First-principles data

* amorphous InGaZnO4 quenched at 270 K/ps, O atom (bonded to 2 In and 1 Zn; to 3 In and 2 Zn without the defect; 3.19 Å from the defect) at an O vacancy (charge +2; the missing O was bonded to 3 In and 1 Zn; nearest metals In at 1.8 Å, Zn at 2.2 Å, In at 2.4 Å, In at 2.6 Å and Zn at 3.3 Å): DFT-r2SCAN (remark: such values missed their lab check; a learned potential made the glass; includes a lasting rearrangement of the glass) ¹⁷O C_Q 3.35 MHz, quadrupolar asymmetry 0.27